Simulation summary

At the MACE-MPA-0 (machine-learned potential) level, orthorhombic VPt$_2$Si$_3$ in Pmc2$_1$ (+3% biaxial strain parallel to (001), zero out-of-plane strain) shows a ΔE vs. the undeformed cell of 28.79 meV atom⁻¹ and a direction-averaged in-plane stress σ$_{ip}$ (positive for tension) of 9.656 GPa. According to HSEsol, monoclinic ScInN$_2$ in C2/m ([001], [010] shear strain component = +0.75%) has a theoretical energy band gap of 2.54 eV. At the revPBE+D3(BJ) level, rhombohedral K$_4$CdP$_2$ in R$\bar{3}$m (+1% strain applied along the [0001] axis) shows a V/N of 35.1 Å3/atom. According to r2SCAN, hexagonal TiSiC$_2$ in P6$_3$mc (remark: doubtful: it includes the strain energy of another functional's geometry) has an enthalpy of formation of -0.24 eV atom⁻¹. According to PBE+D3, orthorhombic Zn$_2$CdO$_3$ in Cmc2$_1$ (+1% isotropic strain within the (001) plane) has a theoretical direct gap E$_g$,dir of 0.287 eV. According to LDA, CoNi in Imma (remark: doubtful: it includes the strain energy of another functional's geometry) has an energy difference ΔE with respect to the R$\bar{3}$m ordered configuration of 0.180 meV atom⁻¹. At the r2SCAN level, trigonal HfNb$_2$N$_3$ in P$\bar{3}$m1 (at a pressure of 5 GPa) shows a (V − V$_0$)/V$_0$ of -1.562 %. According to PBE, orthorhombic copper silver sulfide in Cmcm (-3.6% biaxial strain parallel to (010), zero out-of-plane strain) (remark: without LO-TO splitting) has a maximum zone-center phonon frequency (no LO-TO splitting) of 309 cm^-1.